Crystal, System, Method, Remark, Result
a parallel bilayer of BN in Ab Bc stacking, "sites lettered from the bottom, anions in capitals, doped by two symmetric gates, carriers at 300 K, atoms held fixed", rev-vdW-DF2, not checked against measurements; rough if the carriers fill a light pocket, E_F relative to the VBM (p_s = 3×10¹³ cm⁻²) 2 meV; E_F relative to the VBM (p_s = 1×10¹³ cm⁻²) 28 meV; E_F relative to the VBM (p_s = 0.3×10¹³ cm⁻²) 56 meV
"surface of dried amorphous SiO2, with exposed Si atoms under strain and 1.4 free OH per square nanometre", "surface O atom (bonded to Si, and to Ta of the adsorbate; 0.9 Å below the adsorbate-free surface's top heavy atom) beside intact adsorbed TaCl5, θ = 0.69 nm⁻²", r2SCAN+rVV10, "one small patch, and a learned potential made the glass; the surface is metastable, as it has a lower form; at best metastable, as a reacted form is lower; a bond of the surface opens", d(O–Si) 1.60 Å; r(O_surf–Ta_ads) 1.97 Å
hafnium-doped wurtzite AlN (6.25% of the cation sites) with 2.08% compensating cation vacancies, "(0001)-oriented film at +2% biaxial strain, single Al44Hf3N48 special quasirandom structure, monodomain", r²SCAN, the same calculation in r2SCAN+rVV10 missed its lab check, "effective thin-film piezoelectric coefficient d33,f (substrate-clamped, along the surface normal) 7.98 pm/V"
O interstitial close to the Si(001)/Si4O5N2 interface, "5.0 Å into the amorphous Si4O5N2 from interface 2, bonded to 1 N + 1 Si at charge 0, bonded to 2 Si at charge -2", r²SCAN, one site in one model; its depth differs with its charge; the same calculation in HSE06 missed its lab check, "ε(0/-2) − E_VBM, Si 0.18 eV"